According to r2SCAN+rVV10, the reaction SiH4(g) + Cl* → SiH3* + HCl(g) (exchange with a surface group; the two bonds swap partners) at a surface Ge atom next to Ge on Cl/Si(001)-(2×1) (lateral cell area of 2.36 nm²) (remark: other bonds change too) has a Si–Ge distance for the bond formed in the reaction, in the product of 2.39 Å.
According to r2SCAN+rVV10, the reaction Si2H6(g) → Si2H5* + H* (dissociative adsorption) at the two atoms of one dimer (bare Ge and bare Ge) on H-terminated Ge(001)-(2×1) except at the reaction site (lateral cell area of 2.56 nm²) has a Si–Ge distance for the bond formed in the reaction, in the product of 2.38 Å and a H–Ge distance for the bond formed in the reaction, in the product of 1.54 Å.